First-principles data

product complex of the gas-phase silylation Hf(N(CH3)2)3Cp + SiH4 → Hf(N(CH3)2)2(SiH3)Cp + HN(CH3)2, spin-zero state | ωB97X-D3(BJ) | entropy relative to the separated reactants at 298 K and 1 bar -165.6 J/(mol K) | net Hirshfeld charge on the first reactant moiety 0.20 e
prereaction complex for the insertion TiF4(g) + SiHCl(g) → Ti(SiHClF)F3(g), spin-zero state | ωB97X-D3(BJ) | entropy relative to the separated reactants at 298 K and 1 bar -148.0 J/(mol K) | d(Ti–Cl) of the additional bond between the reactants 2.36 Å | Ti-Cl Mayer bond order (extra bond between the reactants) 0.70 | net Hirshfeld charge on the first reactant moiety -0.05 e
pre-reaction complex of the gas-phase protolysis Al(C2H5)2F + HF → Al(C2H5)F2 + C2H6, spin-zero state | ωB97X-D3(BJ) | entropy relative to the separated reactants at 298 K and 1 bar -139.5 J/(mol K) | net Hirshfeld charge on the first reactant moiety -0.13 e
the reactant complex of the gas-phase protolysis TiI4 + CH3C(O)OH → Ti(CH3C(O)O)I3 + HI, singlet | ωB97X-D3(BJ) | entropy relative to the separated reactants at 298 K and 1 bar -142.0 J/(mol K) | net Hirshfeld charge on the first reactant moiety -0.21 e
reactant complex of the gas-phase insertion Pt(MeCp)(CH3)3 + GeH2 → Pt(GeH2CH3)(MeCp)(CH3)2, spin-zero state | ωB97X-D3(BJ) | entropy relative to the separated reactants at 298 K and 1 bar -168.7 J/(mol K) | r(C-Ge) for the shorter additional inter-reactant bond 2.09 Å | Mayer bond order of the shorter additional C-Ge bond between the two reactants 0.70 | C···Ge separation in the longer of the additional bonds joining the reactants 4.55 Å | Mayer bond order of the longer additional C-Ge bond between the two reactants 0.18 | net Hirshfeld charge on the first reactant moiety 0.06 e
reactant complex of the gas-phase reaction Mo(MeCp)(CO)(NO) + C6H5OH → MoH(OC6H5)(MeCp)(CO)(NO), singlet; second reactant: a molecular model of a phenolic hydroxyl; surface modeled: an oxidised carbon mask, or a resist | ωB97X-D3(BJ) | entropy relative to the separated reactants at 298 K and 1 bar -192.3 J/(mol K) | r(Mo-C) for the shorter additional inter-reactant bond 2.32 Å | Mayer bond order of the shorter additional Mo-C bond between the two reactants 0.56 | Mo···C separation in the longer of the additional bonds joining the reactants 2.38 Å | Mayer bond order of the longer additional Mo-C bond between the two reactants 0.52 | net Hirshfeld charge on the first reactant moiety 0.04 e
reactant complex of the gas-phase protolysis W((CH3)3CN)2(N(CH3)2)2 + CH3OH → W((CH3)3CN)2(N(CH3)2)(CH3O) + HN(CH3)2, spin-zero state | ωB97X-D3(BJ) | entropy relative to the separated reactants at 298 K and 1 bar -159.3 J/(mol K) | net Hirshfeld charge on the first reactant moiety 0.05 e
intermediate of the gas-phase ligand exchange Cu(P(CH3)3)Cp + Al(CH3)3 → Cu(P(CH3)3)(CH3) + Al(CH3)2Cp, on the singlet surface, new bonds made with the old ones still present | ωB97X-D3(BJ) | entropy relative to the separated reactants at 298 K and 1 bar -192.3 J/(mol K) | net Hirshfeld charge on the first reactant moiety 0.31 e